Simulation summary

P substituting for Si at the coincidence interface of C54 TiSi₂(001) with Ti-terminated TiN(111), preferred site, 1 solute/1.38 nm², 7:19 surface cells, twisted by 4.2°, TiN strained by -3.1% and -3.6% in plane, shortest axis a and longest c by r2SCAN meta-GGA (remark: an idealized interface, with no sites tried inside the TiN; may not be fully relaxed; the host has moments that may be an artifact; the interface was relaxed in a higher electronic state) -> shortest P-Si distance from the solute 2.38 Å, shortest P-Ti distance from the solute 2.39 Å, Voronoi volume of the P solute 13.9 Å³